{"formula": "ordered In0.5Al0.5S", "sg": "C2/m", "case": "at 300 kelvin", "xc": "r²SCAN+rVV10", "cutoff frequency for 50% of the phonon heat transport in 100 nm grains [1/cm]": 98, "cutoff frequency for 90% of the phonon heat transport in 100 nm grains [1/cm]": 324}
{"formula": "GaNi2SeS2", "sg": "P1", "case": "at 600 kelvin", "xc": "r2SCAN", "cutoff frequency for 50% of the phonon heat transport in 100 nm grains [1/cm]": 54, "cutoff frequency for 90% of the phonon heat transport in 100 nm grains [1/cm]": 131}
{"formula": "CrNdOSe2", "sg": "C2/m", "case": "at 300 kelvin", "xc": "r2SCAN", "cutoff frequency for 50% of the phonon heat transport in 100 nm grains [1/cm]": 83, "cutoff frequency for 90% of the phonon heat transport in 100 nm grains [1/cm]": 162}
{"formula": "CsVF4 (cesium vanadium fluoride)", "sg": "P2/c", "case": "at 300 kelvin", "xc": "r²SCAN+U", "cutoff frequency for 50% of the phonon heat transport in 100 nm grains [1/cm]": 131, "cutoff frequency for 90% of the phonon heat transport in 100 nm grains [1/cm]": 389}
{"formula": "AlCrW2O8 (aluminum chromium tungsten oxide)", "sg": "P2/c", "case": "at 300 kelvin", "xc": "r²SCAN+U", "cutoff frequency for 50% of the phonon heat transport in 100 nm grains [1/cm]": 91, "cutoff frequency for 90% of the phonon heat transport in 100 nm grains [1/cm]": 297}
{"formula": "carlfriesite (CaTe3O8)", "case": "at 600 kelvin", "xc": "r2SCAN", "cutoff frequency for 50% of the phonon heat transport in 100 nm grains [1/cm]": 63, "cutoff frequency for 90% of the phonon heat transport in 100 nm grains [1/cm]": 281}
{"formula": "Cu4ZnFeGe2S8", "sg": "Amm2", "case": "at 300 K", "xc": "r2SCAN", "cutoff frequency for 50% of the phonon heat transport in 100 nm grains [1/cm]": 55, "cutoff frequency for 90% of the phonon heat transport in 100 nm grains [1/cm]": 113}
{"formula": "Ba3Te2Se", "sg": "P-3m1", "case": "at 300 kelvin", "xc": "r²SCAN+rVV10", "cutoff frequency for 50% of the phonon heat transport in 100 nm grains [1/cm]": 55, "cutoff frequency for 90% of the phonon heat transport in 100 nm grains [1/cm]": 88}
{"formula": "Sr2GeO4", "sg": "I4/mmm", "case": "at 300 kelvin", "xc": "r2SCAN", "cutoff frequency for 50% of the phonon heat transport in 100 nm grains [1/cm]": 105, "cutoff frequency for 90% of the phonon heat transport in 100 nm grains [1/cm]": 365}
{"formula": "Hg2Mn3O8 (mercury manganese oxide)", "sg": "C2/m", "case": "at 600 kelvin", "xc": "r²SCAN+U", "cutoff frequency for 50% of the phonon heat transport in 100 nm grains [1/cm]": 81, "cutoff frequency for 90% of the phonon heat transport in 100 nm grains [1/cm]": 392}
{"formula": "MgMn5O8 (magnesium manganese oxide)", "sg": "I-4m2", "case": "at 600 kelvin", "xc": "r²SCAN+U", "cutoff frequency for 50% of the phonon heat transport in 100 nm grains [1/cm]": 91, "cutoff frequency for 90% of the phonon heat transport in 100 nm grains [1/cm]": 376}
{"formula": "ZnBeSe2 (zinc beryllium selenide)", "sg": "P-4m2", "case": "at 300 kelvin", "xc": "r2SCAN", "cutoff frequency for 50% of the phonon heat transport in 100 nm grains [1/cm]": 82, "cutoff frequency for 90% of the phonon heat transport in 100 nm grains [1/cm]": 162}
{"formula": "MgHfN2 (magnesium hafnium nitride)", "sg": "R-3m", "case": "at 300 kelvin", "xc": "r2SCAN", "cutoff frequency for 50% of the phonon heat transport in 100 nm grains [1/cm]": 137, "cutoff frequency for 90% of the phonon heat transport in 100 nm grains [1/cm]": 302}
{"formula": "NiInF6 (nickel indium fluoride)", "sg": "P-1", "case": "at 600 kelvin", "xc": "r²SCAN+U", "cutoff frequency for 50% of the phonon heat transport in 100 nm grains [1/cm]": 59, "cutoff frequency for 90% of the phonon heat transport in 100 nm grains [1/cm]": 172}
{"formula": "SrMg2S3", "sg": "P-3m1", "case": "at 300 K", "xc": "r2SCAN", "cutoff frequency for 50% of the phonon heat transport in 100 nm grains [1/cm]": 108, "cutoff frequency for 90% of the phonon heat transport in 100 nm grains [1/cm]": 241}
{"formula": "PtMgTeO6", "sg": "P-31c", "case": "at 300 kelvin", "xc": "r2SCAN", "cutoff frequency for 50% of the phonon heat transport in 100 nm grains [1/cm]": 108, "cutoff frequency for 90% of the phonon heat transport in 100 nm grains [1/cm]": 217}
{"formula": "ZrAuIn intermetallic", "sg": "F-43m", "case": "at 600 kelvin", "xc": "r2SCAN", "cutoff frequency for 50% of the phonon heat transport in 100 nm grains [1/cm]": 66, "cutoff frequency for 90% of the phonon heat transport in 100 nm grains [1/cm]": 136}
{"formula": "Ba2Si3O8", "sg": "P21/c", "case": "at 600 kelvin", "xc": "r2SCAN", "cutoff frequency for 50% of the phonon heat transport in 100 nm grains [1/cm]": 66, "cutoff frequency for 90% of the phonon heat transport in 100 nm grains [1/cm]": 630}
{"formula": "Cu2Ga2SeS3", "sg": "C2", "case": "at 600 K", "xc": "r2SCAN", "cutoff frequency for 50% of the phonon heat transport in 100 nm grains [1/cm]": 47, "cutoff frequency for 90% of the phonon heat transport in 100 nm grains [1/cm]": 93}
{"formula": "ErSF", "sg": "P4/nmm", "case": "at 600 kelvin", "xc": "r2SCAN", "cutoff frequency for 50% of the phonon heat transport in 100 nm grains [1/cm]": 79, "cutoff frequency for 90% of the phonon heat transport in 100 nm grains [1/cm]": 261}
{"formula": "MgIn2Te4", "sg": "I-4", "case": "at 600 K", "xc": "r²SCAN+rVV10", "cutoff frequency for 50% of the phonon heat transport in 100 nm grains [1/cm]": 30, "cutoff frequency for 90% of the phonon heat transport in 100 nm grains [1/cm]": 57}
{"formula": "ordered Ba0.5Sr0.5AgP", "sg": "P-3m1", "case": "at 300 kelvin", "xc": "r²SCAN+rVV10", "cutoff frequency for 50% of the phonon heat transport in 100 nm grains [1/cm]": 72, "cutoff frequency for 90% of the phonon heat transport in 100 nm grains [1/cm]": 131}
{"formula": "Al2Sr2SiO7", "sg": "P21", "case": "at 600 kelvin", "xc": "r2SCAN", "cutoff frequency for 50% of the phonon heat transport in 100 nm grains [1/cm]": 68, "cutoff frequency for 90% of the phonon heat transport in 100 nm grains [1/cm]": 392}
{"formula": "Y2Te2S", "sg": "Ibam", "case": "at 600 K", "xc": "r²SCAN+rVV10", "cutoff frequency for 50% of the phonon heat transport in 100 nm grains [1/cm]": 66, "cutoff frequency for 90% of the phonon heat transport in 100 nm grains [1/cm]": 249}